First-principles data

The recoil ejection of NH4 from the surface of aminated monoclinic HfO2(001), with 3.8 bridging NH2 and 3.8 bridging OH per nm², then modified (added HCl: 5.7 per nm²) (1.06 nm² cell at 0 K, NH₄ (no covalent bonds to the surface, N 0.54 Å under the highest atom) kicked as a whole along the outward normal) was studied in RPBE on r2SCAN geometries (remark: not checked against measurements; it's an ion on the surface but leaves neutral, so this includes moving an electron), where its unrelaxed removal energy of neutral NH₄ (all atoms fixed) equals 4.75 eV.
The recoil ejection of Si from the surface of Cl/Si(100) at a coverage of 10.2 nm⁻² (substrate initially bare with p(2×2) buckled dimers) (kick along the outward normal to the Si atom and not to its ligands, which has 1 Si-Si and 3 Si-Cl bonds to the surface or its ligands and lies 1.03 Å below the highest atom, 1.18 nm² cell at 0 K) was studied in RPBE on r2SCAN geometries (remark: the same calculation in r2SCAN missed its lab check on differences between elements' cohesive energies), where its energy cost of removing a neutral silicon atom with all atomic positions fixed equals 11.66 eV.